First-principles data

amorphous InGaZnO4 generated with a cooling rate of 270 K/ps, O atom (bonded to 3 In and 1 Zn; 3.39 Å from the defect) at interstitial H (charge -1; as a hydroxyl; nearest metals Ga at 2.5 Å, Zn at 2.6 Å, Zn at 2.7 Å, In at 2.7 Å and Zn at 2.8 Å)
functional: r²SCAN
remark: not checked against measurements; a learned potential made the glass; it may ionize in a larger cell; metals trap two of the electrons, and in HSE06 such forms are almost never as stable as charge +1; includes a lasting rearrangement of the glass; without the cell's charged background, about 0.2 eV higher per unit of positive charge; with the core hole its sign may differ
initial-state contribution to the O 1s binding energy shift from the average over O atoms in the defect-free film: -0.14 eV
change in the atom's initial-state O 1s binding energy on introducing the defect: -0.26 eV